Computed values

crystal & space group & functional & result \\
\hline
C34H32CoN6O6 & P-1 & r2SCAN+rVV10 & C44 12.5 GPa; C55 10.8 GPa; C66 11.0 GPa; C14 4.3 GPa; C15 -5.0 GPa; C16 -1.5 GPa \\
CrPd4 & I4/m & DFT-r2SCAN & C11 239 GPa; C12 124 GPa; C13 150 GPa; C33 216 GPa; C44 86.7 GPa; C66 63.5 GPa \\
Ca2HfO4 & Pbca & DFT-r2SCAN & C44 67.6 GPa; C55 76.9 GPa; C66 80.2 GPa \\
K2Ti(OH)6 & R-3 & r2SCAN+rVV10 & C11 62.3 GPa; C12 30.9 GPa; C13 9.8 GPa; C33 41.5 GPa; C44 5.5 GPa; C14 -4.0 GPa \\
TaNb2Sn & Ama2 & DFT-r2SCAN & C11 285 GPa; C12 120 GPa; C13 124 GPa; C22 233 GPa; C23 181 GPa; C33 233 GPa \\
Zr2IrAl & P21/m & DFT-r2SCAN & C11 235 GPa; C12 88.6 GPa; C13 102 GPa; C22 217 GPa; C23 136 GPa; C33 127 GPa \\
AgAsOSe & P21 & DFT-r2SCAN & C44 8.7 GPa; C55 12.0 GPa; C66 8.5 GPa; C15 3.2 GPa; C25 4.8 GPa; C35 5.5 GPa \\
IrCuGaAl & Cmme & DFT-r2SCAN & C44 91.2 GPa; C55 65.9 GPa; C66 107 GPa \\
Mn2NbAl & Fm-3m & DFT-r2SCAN & C11 153 GPa; C12 77.3 GPa; C44 90.1 GPa \\
Ni2PdZn4 & I4/mmm & DFT-r2SCAN & C11 153 GPa; C12 152 GPa; C13 116 GPa; C33 175 GPa; C44 85.4 GPa; C66 104 GPa \\
Ce2WC2 & P42/mnm & DFT-r2SCAN & C11 252 GPa; C12 59.7 GPa; C13 77.5 GPa; C33 178 GPa; C44 63.1 GPa; C66 65.6 GPa \\
Ti2Co6C & Fm-3m & DFT-r2SCAN & C11 376 GPa; C12 178 GPa; C44 143 GPa \\
CeMoO4Br & Pc & r2SCAN+U & C44 55.0 GPa; C55 26.0 GPa; C66 17.6 GPa; C15 0.1 GPa; C25 -0.4 GPa; C35 0.0 GPa \\
Mg2NiIn8 & P4/mmm & DFT-r2SCAN & C11 81.0 GPa; C12 39.6 GPa; C13 41.0 GPa; C33 66.5 GPa; C44 7.6 GPa; C66 18.6 GPa \\
D022 VNi3 & I4/mmm & DFT-r2SCAN & C11 324 GPa; C12 213 GPa; C13 187 GPa; C33 349 GPa; C44 151 GPa; C66 161 GPa \\
indium & Fddd & DFT-r2SCAN & C11 58.9 GPa; C12 43.1 GPa; C13 25.7 GPa; C22 52.0 GPa; C23 37.2 GPa; C33 56.6 GPa \\